Simulation summary

Ba4SrAu2O8 (I4/mmm, #139), La_{Ba} defect, sublattice concentration 1/12; HSE06 (remark: doubtful: a missing or small moment may come from starting with too little spin, or none); total magnetic moment per cell 0.000 μ_B; largest on-site spin moment 0.000 μ_B
Co4AgSe8 (I-4m2); AM05; average DOS within approximately ±0.4 eV of the Fermi level 0.626 states/eV per atom
Au2Ag8Zn (C2/m, #12); r2SCAN; theoretical electronic band gap 0.0 eV
PbMn2O6 (P-31m, #162), Mn-site vanadium, sublattice concentration 1/6; MVS (remark: not the ground state); average DOS within approximately ±0.4 eV of the Fermi level 0.160 states/eV per atom; spin polarization near E_F 1.11 %; total magnetic moment per cell 15.09 μ_B; largest on-site spin moment 3.043 μ_B
(11-20)-oriented PtPd surface (P-6m2, #187), film thickness 9.5 Å; PET-OMAD-S (machine-learned potential); surface energy 1.9 J m-2
LaAuAgGe2 (I-4m2, #119); HSE06; bulk elastic modulus 93 GPa
L12 TiIr3, Ag_{Ir} defect, sublattice concentration 1/24; r2SCAN; a 3.857 Å; ⟨d⟩ from the doped site to its 12 NNs 2.762 Å; change in average atomic volume 0.495 %
IrCuAl6 (P4/mmm, #123); PBEsol; average DOS within approximately ±0.4 eV of the Fermi level 0.404 states/eV per atom